Computed values

According to r2SCAN, a neutral Sc-on-Ge antisite (Sc_Ge) in Sc2GeTe (space group R-3m, no. 166) (28-atom simulation cell) has an average outward relaxation of the first-neighbor shell around the defect of 0.325 Å and a largest displacement magnitude among host-lattice atoms of 0.748 Å.